Computed values

AbA CaC AbA BcB CaC AbA-stacked 6-layer WSe2, stacking written from the bottom layer up, anion sites capitalized / HSE06 on r²SCAN+rVV10 geometries (remark: not checked against measurements) / share of the conduction band minimum on layer 5 from the bottom 4 % / share of the conduction band minimum on layer 6 from the bottom 1 %
few-layer WS2 (N = 6) with AbA BcB CaC BcB AbA BcB stacking, stacking written from the bottom layer up, anion sites capitalized / HSE06 on r²SCAN+rVV10 geometries (remark: not checked against measurements) / share of the conduction band minimum on layer 5 from the bottom 100 % / share of the conduction band minimum on layer 6 from the bottom 0.00 %